Calculated properties

1. low-density a-InGaZnO4 (ρ = 5.24 g/cm³), Zn atom (with a share of the trapped electrons; neighbours O at 1.93, 1.97 and 2.09 Å; nearest metal Ga at 2.51 Å; 1.72 Å from the defect) at an O vacancy (charge 0; the missing O was bonded to 1 In, 1 Ga and 1 Zn; nearest metals Ga at 1.5 Å, Zn at 1.7 Å, In at 2.3 Å, Zn at 3.0 Å and Zn at 3.2 Å): DFT-r2SCAN (remark: not checked against measurements; a learned potential made the glass; the structure isn't a minimum in HSE06; with the core hole its sign may differ) Zn 1s XPS binding energy shift (initial-state approximation) referenced to the mean of all Zn sites in the defect-free film 0.46 eV, Zn 1s binding energy shift without final-state effects, relative to the same atom in the absence of the defect 0.77 eV